Simulation summary

Crystal & Symmetry & Case & Functional & Result \\
\hline
Ge1 Mg1 O3 & No. 61 & -2.25% biaxial strain in the (001) plane & HSE06 & longest O bond length in the first coordination shell 1.797 Å; εzz (z normal to the (001) plane) 1.998 % \\
CaMoO3 & I4/mcm & - & PET-MAD-S 1.6 (machine-learned potential) & largest normal-mode wavenumber at the simulation cell's Brillouin-zone center 672.8 cm⁻¹ \\